DFT results

| compound | symmetry | case | theory | remark | result |
|---|---|---|---|---|---|
| scheelite-type SrZnF4 | - | (001) face, top layer 2 F, then SrZn | DFT (r2SCAN) | - | filled surface-state position with respect to the VB maximum 0.34 eV; scalar surface stress ½ Tr f (positive if tensile) 0.4 N/m |
| ordered Hf0.5Zr0.5O2 | I41/a | (114) face, top layer 4 O, then HfZr | DFT (r2SCAN) | - | surface energy 1.26 J/m² |
| HgCd2O3 | Imm2 | (010) face, top layer HgO, then CdO and, on the other side, top layer CdO, then CdO | DFT (r2SCAN) | - | average surface formation energy 0.61 J/m²; mean direction-averaged surface stress (tensile positive) -0.5 N/m |
| kieserite (MgSO4·H2O) | - | point defect O_i | r²SCAN with HSE06 band edges | - | double acceptor level (-1/-2) above E_v 4.33 eV; double acceptor level (-1/-2) below E_c 3.35 eV |
| cubic indium germanate | - | point defect In_Ge | r²SCAN with HSE06 band edges | further charges may be stable | PL FWHM (300 K, electron capture, initial charge 0) 0.63 eV |
| BaPd2S4 | P21/m | (010) face, top layer half a layer of PdS2, then BaPdS2, from the bulk band edges | DFT (r2SCAN) | - | VBM depth below vacuum 5.63 eV |
| calcium selenate | Cmce | (110) face, top layer O, then O and CaSe, from the bulk band edges | hybrid DFT (HSE06) | - | CBM depth below vacuum 3.28 eV |
| tin(IV) sulfite | P21/c | point defect Ga_Sn | hybrid DFT (HSE06) | further charges may be stable | acceptor level (0/-1) above E_v 1.11 eV; acceptor level (0/-1) below E_c 3.27 eV |